Calculated properties

formula & symmetry & system & theory & result & expt. \\
\hline
defect chalcopyrite mercury thiogallate & - & - & PBE & theoretical density 4.69 g/cm³; formation energy ΔE$_{cp}$ relative to the most competing phases -29 meV per atom; E$_{coh}$ 3.08 eV atom⁻¹ & density = 5 g/cm³ (defect chalcopyrite) \\
MgCu$_{2}$Au$_{5}$ & P4/mmm & - & r2SCAN & theoretical density 14.83 g/cm³; formation energy ΔE$_{cp}$ relative to the most competing phases 5 meV per atom; E$_{coh}$ 3.55 eV atom⁻¹; N(E$_{F}$) 0.30 per eV per atom & - \\
Mn3InO4 & P-43m & - & r2SCAN & theoretical density 5.13 g/cm³; formation energy ΔE$_{cp}$ relative to the most competing phases 152 meV per atom; E$_{coh}$ 4.60 eV atom⁻¹; N(E$_{F}$) 0.16 per eV per atom & - \\
lithium iron(III) oxide & Pnnm & - & r2SCAN+U & theoretical density 4.52 g/cm³; formation energy ΔE$_{cp}$ relative to the most competing phases 78 meV per atom & LiFeO2 (cubic, Fm-3m): density = 4.368 g/cm³ (single crystal) \\
Mn3AsSe2 & Immm & - & r2SCAN & theoretical density 5.72 g/cm³; formation energy ΔE$_{cp}$ relative to the most competing phases 105 meV per atom; E$_{coh}$ 3.61 eV atom⁻¹; N(E$_{F}$) 0.26 per eV per atom & - \\
LaPdBi & F-43m & - & r2SCAN & theoretical density 9.05 g/cm³; formation energy ΔE$_{cp}$ relative to the most competing phases -91 meV per atom & - \\
Sc$_{2}$BC$_{2}$ & I4/mmm & - & PBE & theoretical density 3.49 g/cm³; formation energy ΔE$_{cp}$ relative to the most competing phases -23 meV per atom; E$_{coh}$ 6.62 eV atom⁻¹; N(E$_{F}$) 0.36 per eV per atom & - \\
ZrTi$_{2}$Nb & Fm$\bar{3}$m & - & PBE & theoretical density 6.24 g/cm³; E$_{coh}$ 5.83 eV atom⁻¹; N(E$_{F}$) 2.10 per eV per atom & - \\
SrBe2F6 & P2 & - & r2SCAN & theoretical density 3.23 g/cm³; formation energy ΔE$_{cp}$ relative to the most competing phases 55 meV per atom; E$_{coh}$ 5.36 eV atom⁻¹ & - \\
BaTe$_{2}$O$_{6}$ & Cmcm & - & PBE & theoretical density 5.85 g/cm³; formation energy ΔE$_{cp}$ relative to the most competing phases 109 meV per atom; E$_{coh}$ 4.23 eV atom⁻¹ & - \\
Cs$_{5}$At$_{4}$Cl & P4/m & no spin & r2SCAN+rVV10 & theoretical density 5.47 g/cm³ & - \\
Pb2SeCl2 & P-3m1 & - & r2SCAN+rVV10 & theoretical density 6.38 g/cm³; formation energy ΔE$_{cp}$ relative to the most competing phases 62 meV per atom; E$_{coh}$ 3.39 eV atom⁻¹ & - \\
cubic perovskite CaNiH$_{3}$ & - & - & r2SCAN & theoretical density 3.94 g/cm³; formation energy ΔE$_{cp}$ relative to the most competing phases -49 meV per atom; E$_{coh}$ 3.27 eV atom⁻¹; N(E$_{F}$) 0.16 per eV per atom & - \\
CaVO$_{2}$ & Fd$\bar{3}$m & - & r2SCAN & theoretical density 4.45 g/cm³; formation energy ΔE$_{cp}$ relative to the most competing phases 32 meV per atom; E$_{coh}$ 5.82 eV atom⁻¹ & - \\
CuMg$_{2}$AlSe$_{4}$ & Pmn2$_{1}$ & - & r2SCAN+rVV10 & theoretical density 3.99 g/cm³; formation energy ΔE$_{cp}$ relative to the most competing phases 28 meV per atom; E$_{coh}$ 3.87 eV atom⁻¹ & - \\
Sr$_{2}$Pd$_{8}$Al$_{9}$ & R$\bar{3}$m & - & PBE & theoretical density 6.38 g/cm³; E$_{coh}$ 4.04 eV atom⁻¹; N(E$_{F}$) 0.45 per eV per atom & - \\